the gas-phase dissociation HfCl3(OCH2CF3)⁺ (rearranged) → HfCl3 + OCH2CF3⁺ (rearranged); ωB97M-V//ωB97X-D3(BJ) (remark: not checked against measurements); dissociation energy at 0 K 2.49 eV